Calculated properties

compound	system	theory	remark	net growth per cycle (GPC) of Rh at 100 °C [atoms/nm²]	net growth per cycle (GPC) of Rh at 200 °C [atoms/nm²]	net growth per cycle (GPC) of Rh at 300 °C [atoms/nm²]	net growth per cycle (GPC) of Rh at 400 °C [atoms/nm²]
thermal ALD of Rh on Rh(111) from Rh(C2H4)2Cp, then CH3OH	doses: 10 Pa for 2 s then 100 Pa for 10 s, with 5 s purges	a mean-field microkinetic model on RPBE//rev-vdW-DF2 (worse than guessing on published processes)	this model missed its lab check; the model has no sink for the precursor's carbon, so any that stays limits growth; no growth of Rh; that may be false, as this functional puts deposition too far uphill	0.00	0.00	0.00	0.00